First-principles data

When CdGePSb [R3m] is calculated with RPBE, the heat of formation is 0.18 eV/atom.

We ran DFT-LDA on MgGeO2 [#99] and found that its heat of formation is -1.97 eV/atom.

We ran MACE-MPA-0 (machine-learned potential) on Ir2CoNi5Si8 [Pm] and found that its heat of formation is -0.56 eV/atom.

When ordered Sn0.25Ge0.75S0.25Se0.75 [#25] is calculated with GGA-PBEsol, the heat of formation is -0.29 eV/atom.

We ran DFT-LDA on Sr2RuPbO6 [I4/m] and found that its heat of formation is -2.11 eV/atom.

We ran DFT-LDA on PtPdNi2Ge4 [#6] and found that its heat of formation is -0.42 eV/atom.

When ordered CaZr0.5Ti0.5O3 [#25] is calculated with GGA-PBE, the heat of formation is -3.15 eV/atom.

We ran optB86b-vdW on ordered Si0.5Sn0.5 [#119] (remark: doubtful: it includes the strain energy of another functional's geometry) and found that its heat of formation is 0.31 eV/atom.

When Ti2NbCN2 [#38] is calculated with PET-OMAD-S (machine-learned potential), the heat of formation is -1.46 eV/atom.

When PdPtSbBi [#156] is calculated with GGA-PBE, the heat of formation is -0.35 eV/atom.

We ran GGA-PBE on Sn6S5Se [#164] (remark: doubtful: it includes the strain energy of another functional's geometry) and found that its heat of formation is -0.40 eV/atom.

We ran GGA-PBE on TiNiSi3 [#65] and found that its heat of formation is -0.42 eV/atom.

We ran r²SCAN+rVV10 on MnWC2 [#38] (remark: doubtful: it includes the strain energy of another functional's geometry) and found that its heat of formation is 0.72 eV/atom.

When TaV2MoO6 [#146] is calculated with GGA-PBEsol (remark: doubtful: it includes the strain energy of another functional's geometry), the heat of formation is -2.22 eV/atom.

When Nb2VRe [#10] is calculated with BLYP (remark: doubtful: it includes the strain energy of another functional's geometry), the heat of formation is -0.10 eV/atom.

When Sr2ScNbO6 [#25] is calculated with GGA-PBE, the heat of formation is -3.09 eV/atom.

When Mg10LiPb [#189] is calculated with GGA-PBEsol, the heat of formation is -0.03 eV/atom.

We ran GGA-PBEsol on HfNbIr2O8 [C2/m] and found that its heat of formation is -1.99 eV/atom.

We ran PET-MAD-S 1.6 (machine-learned potential) on ZrMoN2 [#187] and found that its heat of formation is -1.04 eV/atom.

When Na2NiO2F [#164] is calculated with PBE+U, the heat of formation is -1.85 eV/atom.

When AgAlGe2O6 [#148] is calculated with GGA-PBEsol, the heat of formation is -1.74 eV/atom.

When ordered InTe0.5Se0.25S0.25 [#156] is calculated with PBEsol+D3(BJ) (remark: doubtful: it includes the strain energy of another functional's geometry), the heat of formation is -0.35 eV/atom.

We ran MACE-MPA-0 (machine-learned potential) on Ga2AlSb3 [#119] and found that its heat of formation is -0.17 eV/atom.

We ran PBE+D3 on Li4PbSe2I2 [#123] and found that its heat of formation is -1.10 eV/atom.

When ordered RbCl0.5I0.5 [#166] is calculated with GGA-PBEsol, the heat of formation is -1.85 eV/atom.

We ran PET-OMat-S (machine-learned potential) on Zn3S2Se [#156] (P3m1 configuration, 17% heteroatomic pairs) and found that its heat of formation is -0.77 eV/atom.

When NbSeTe [#156] is calculated with PBE+D3(BJ), the heat of formation is -0.63 eV/atom.

When GeSi3C3Sn [#156] is calculated with r²SCAN (remark: doubtful: it includes the strain energy of another functional's geometry), the heat of formation is 0.30 eV/atom.

We ran TPSS on RuNi3Ge2Si2 [#6] (remark: doubtful: it includes the strain energy of another functional's geometry) and found that its heat of formation is -0.40 eV/atom.

When zinc-blende hafnium(IV) carbide [#216] is calculated with GGA-PBEsol, the heat of formation is -0.29 eV/atom. Measurements on HfC (B1, Fm-3m) find a formation enthalpy of -230.3 kJ/mol, or -1.193 eV/atom (298 K).

We ran PET-OMAD-S (machine-learned potential) on B2NP [#156] and found that its heat of formation is -0.35 eV/atom.

When InGa3B4O12 [R32] is calculated with RPBE (remark: doubtful: it includes the strain energy of another functional's geometry), the heat of formation is -1.92 eV/atom.